ordered In0.75Ga0.25Se0.25S0.75 in Pm, No. 6, -1% (001) biaxial strain by r2SCAN meta-GGA → volume 24.3 Å³ per atom